Calculated properties

When W on Mg's site in Mg3CdTe4 (P-43m) (an ordered alloy) is calculated with r2SCAN+rVV10 (remark: the spin is unsure), the unpaired electrons (charge +2) is 2, the unpaired electrons (charge +1) is 3, the unpaired electrons (charge -1) is 5, the local moment on the W atom (charge +2, in its PAW sphere) is 1.67 μB, the local moment on the W atom (charge +1, in its PAW sphere) is 2.41 μB and the local moment on the W atom (charge -1, in its PAW sphere) is 3.48 μB.

We ran HISS on O_i near the a-La2O3/a-SiO2 interface (3.3 Å into the amorphous La2O3 from interface 1, bonded to 3 La + 1 O at charge 0, bonded to 4 La at charge -2, Fermi level at the VBM of amorphous La2O3, against O2 molecules) (remark: one site in one model; the defect moves or rebonds away from this site; not checked against measurements) and found that its formation energy (charge -1) is 2.23 eV.

When the band of the umbrella of CH3 bonded to three Ru (one mode per cell) at the reacting site before the step Me* → CH2* + H* (earlier: Me is adsorbed alone) on bare Ru(0001) (1.0 nm² cell) is calculated with rev-vdW-DF2 (remark: such values missed their lab check in r2SCAN+rVV10), the harmonic wavenumber is 1165 cm-1.

We ran PBEsol ΔSCF on r2SCAN+rVV10 geometries on a surface Cu atom (bonded to 8 Cu, and to C of the adsorbate; 0.1 Å above the adsorbate-free surface's top heavy atom; one of 2 alike) beside reacted MgCp2 (split into C5H5Mg (on Cu) and C5H5 (on Cu)) on clean Cu(100) (coverage 0.99 per nm²) (remark: its lab check passed, but had no case like this; other products may be lower) and found that its core-level Cu 2p3/2 binding energy (from the Fermi level, calibrated to one measured line) is 932.65 eV and its core-level Cu 2p3/2 binding-energy shift (relative to the substrate's own line) is -0.16 eV.

When SiHI3 on the mixed cobalt/silicon-terminated CoSi2 (110) surface is calculated with rev-vdW-DF2 (remark: some starts fell apart, so it may be short-lived), the shortest bond from adsorbate I to surface Co is 2.67 Å, the longest I-Si bond length within the adsorbate is 2.50 Å and the Si-H bond length within the adsorbate is 1.49 Å.

When a near-interface Ga dangling bond (3 × N back bonds) with OH added, Si3N4 on polar Al0.25Ga0.75N faces (0.6 Å into the Al0.25Ga0.75N from interface 1, the metal face, (0001), of Al0.25Ga0.75N against Si3N4) is calculated with HSE (remark: one site in one model; the passivant also bonds to other atoms; its depth differs with its charge; this method missed its lab check), the isotropic N-14 hyperfine coupling of the atom with the most spin (charge state +1) is 23.2 MHz.

We ran ωB97M-V//ωB97X-D3(BJ) on the gas-phase ion-pair formation e⁻ + RuH(hfac)(CO)2 → Ru(hfac)(CO)2⁺ + H⁻ + e⁻ (hfac: hexafluoroacetylacetonato) (remark: not checked against measurements) and found that its thermochemical threshold energy at 0 K is 10.39 eV.

We ran r2SCAN ΔSCF on r2SCAN+rVV10 geometries on a C atom (bonded to 3 H and C; C-C 1.49 Å; one of 4 alike) of intact adsorbed Ir(acac)3 on clean Ir(111) (coverage 0.63 per nm²) (remark: its lab check passed, but had no case like this) and found that its core-level C 1s binding energy (from the Fermi level, calibrated to one measured line) is 284.80 eV.